the Ho-Ag-Pb compound HoAgPb in P6<sub>3</sub>mc was studied in r2SCAN, where its 6p orbital population per Pb atom (occupied states) equals 3.3 and its lead 6p band centre (filled states only, Fermi level at zero) equals -2.66 eV.
Within r2SCAN, Sc<sub>2</sub>IrAuC (scandium iridium gold carbide) in P4/mmm is found to have a Sc-3d N(E<sub>F</sub>) per eV per Sc atom of 0.34, an Ir-5d N(E<sub>F</sub>) per eV per Ir atom of 0.25, an Au-5d N(E<sub>F</sub>) per eV per Au atom of 0.044 and a C-2p N(E<sub>F</sub>) per eV per C atom of 0.058.
Within r2SCAN, Nd2Zn5Pb in Cmcm is found to have a density of states at the Fermi level with spin-orbit coupling of 0.40 per eV per atom.
Within r2SCAN+rVV10, FrRbTe in Pnma is found to have an energy above the convex hull of 0.0 meV/atom, a ρ<sub>calc</sub> of 4.96 g/cc and a spin-orbit-corrected formation energy per atom of -1.215 eV atom⁻¹.
Within r2SCAN, AgWSbO6 in P-31c is found to have a volume per atom of 13.5 Å^3/atom.
Within r2SCAN, Cs<sub>4</sub>V<sub>2</sub>O<sub>3</sub>(SO<sub>4</sub>)<sub>4</sub> in P-1 is found to have a nearest-neighbour S–O distance of 1.44 Å, a nearest-neighbour V–O distance of 1.58 Å and a nearest-neighbour Cs–O distance of 3.06 Å.
Within r2SCAN, MgSi<sub>16</sub>O<sub>32</sub> in P2/m is found to have a 11 component of the elastic stiffness tensor in Voigt notation of 24.5 GPa, a 12 component of the elastic stiffness tensor in Voigt notation of -0.6 GPa, a 13 component of the elastic stiffness tensor in Voigt notation of 24.7 GPa, a 22 component of the elastic stiffness tensor in Voigt notation of 77.7 GPa, a 23 component of the elastic stiffness tensor in Voigt notation of -1.2 GPa and a 33 component of the elastic stiffness tensor in Voigt notation of 40.3 GPa.
the Ba-Sr-Au compound Ba<sub>8</sub>SrAu<sub>5</sub> in C2/m was studied in r2SCAN, where its ħω_p equals 1.85 eV, its RMS Fermi velocity equals 3.02 ×10⁵ m/s, its ρ<sub>0λ</sub> product equals 46.1 ×10⁻¹⁶ Ω m², its minimum plasma energy ħω_p equals 1.76 eV, its largest principal plasma frequency equals 1.95 eV and its ρλ along the most favorable axis equals 41.8 ×10⁻¹⁶ Ω m².
Within r2SCAN, Ba2SrHf2O7 in I4/mmm is found to have a 11 component of the elastic stiffness tensor in Voigt notation of 287 GPa, a 12 component of the elastic stiffness tensor in Voigt notation of 67.6 GPa, a 13 component of the elastic stiffness tensor in Voigt notation of 70.2 GPa, a 33 component of the elastic stiffness tensor in Voigt notation of 234 GPa, a 44 component of the elastic stiffness tensor in Voigt notation of 55.3 GPa and a 66 component of the elastic stiffness tensor in Voigt notation of 76.7 GPa.
the Ti-Ru-Al compound Ti<sub>5</sub>Ru<sub>6</sub>Al in Immm was studied in r2SCAN, where its bulk modulus K equals 230 GPa.
Within r2SCAN, Ti<sub>4</sub>C<sub>2</sub>P in Cmcm is found to have a Ti-3d N(E<sub>F</sub>) per eV per Ti atom of 0.57, a C-2p N(E<sub>F</sub>) per eV per C atom of 0.046 and a P-3p N(E<sub>F</sub>) per eV per P atom of 0.027.
Within r2SCAN, Y<sub>6</sub>Ni<sub>20</sub>P<sub>13</sub> (yttrium nickel phosphide) in P-6 is found to have a bulk resistivity times mean free path along the axis where the product is largest of 43.2 ×10⁻¹⁶ Ω m².
Within r2SCAN, TiPdAg in P4/nmm is found to have a volume per atom of 16.2 Å^3/atom.
Within r2SCAN, the Ca-Cd-Sn compound CaCdSn in P-62m is found to have a 11 component of the elastic stiffness tensor in Voigt notation of 85.7 GPa, a 12 component of the elastic stiffness tensor in Voigt notation of 26.2 GPa, a 13 component of the elastic stiffness tensor in Voigt notation of 30.0 GPa, a 33 component of the elastic stiffness tensor in Voigt notation of 87.7 GPa and a 44 component of the elastic stiffness tensor in Voigt notation of 35.6 GPa.
Within r2SCAN, the Nb-Rh-In compound NbRhIn in P6<sub>3</sub>/mmc is found to have an unscreened plasma energy of the conduction electrons of 4.66 eV, a minimum principal-axis bare plasma energy ħω_p,min of 3.61 eV, a lowest bulk plasmon energy of 13.18 eV, a plasmonic FOM (−Re ε/Im ε) at 633 nm of 0.04, a total solar absorptance of an opaque surface of 38 % and a visible light transmittance of a 10 nm film of 17 %.
Li<sub>3</sub>Mn<sub>3</sub>CrO<sub>8</sub> (lithium manganese chromium oxide) in C2/m was studied in HSE06, where its calculated smallest direct gap equals 2.09 eV.
AsBr6KNa2 in R3, No. 146 was studied in r2SCAN+rVV10, where its hole effective mass in the ab plane equals 14 m_0 and its hole effective mass along the c axis equals 22 m_0.
Within r2SCAN, La<sub>2</sub>CrO<sub>2</sub>Se<sub>2</sub> in P-1 is found to have a 2p orbital population per O atom (occupied states) of 4.8, a centroid of the occupied O 2p PDOS (E<sub>VBM</sub> = 0) of -4.75 eV, a 4p orbital population per Se atom (occupied states) of 4.7 and a centroid of the occupied Se 4p PDOS (E<sub>VBM</sub> = 0) of -3.08 eV.
Within r2SCAN, the 57Fe Mössbauer spectrum of FeP4 in C2/c is found to have a Fe Mössbauer shift δ (w.r.t. alpha-Fe) of 0.09 mm/s, a QS(Fe) of 0.43 mm/s, an iron electric field gradient (V<sub>zz</sub>) of 2.61 ×10²¹ V/m² and an asymmetry parameter of the electric field gradient at Fe of 0.01.
Within r2SCAN, the Co-Ni compound Co<sub>7</sub>Ni<sub>5</sub> in Pmm2 is found to have a formation enthalpy of 0.01 eV atom⁻¹.
the Sc-Co-Ru-Sn compound Sc<sub>3</sub>CoRu<sub>2</sub>Sn<sub>3</sub> in P-62m was studied in r2SCAN, where its wavelength of the reflectance dip equals 530 nm and its dip reflectivity R<sub>dip</sub> equals 46 %.
Within r2SCAN, YMo<sub>2</sub>Ge<sub>2</sub>C in P4/mmm is found to have an yttrium electric field gradient (V<sub>zz</sub>) of -6.43 ×10²¹ V/m², an asymmetry parameter of the electric field gradient at Y of 0.00, a molybdenum electric field gradient (V<sub>zz</sub>) of 17.9 ×10²¹ V/m², an asymmetry parameter of the electric field gradient at Mo of 0.64, a magnitude of e²qQ/h at the Mo site of 9.53 MHz and a highest ν<sub>NQR</sub>(Mo) of 2.68 MHz.
Within r2SCAN, HfNi2Cu in I4/mmm is found to have a Hf-5d N(E<sub>F</sub>) per eV per Hf atom of 0.58, a Ni-3d N(E<sub>F</sub>) per eV per Ni atom of 0.22 and a Cu-3d N(E<sub>F</sub>) per eV per Cu atom of 0.094.
K<sub>3</sub>Na<sub>3</sub>N<sub>2</sub>O<sub>8</sub> in Pbcn was studied in r2SCAN, where its effective electron mass in the b direction equals 0.46 m_0, its m<sub>e</sub>* along a equals 0.55 m_0 and its electron m* (∥ c) equals 0.56 m_0.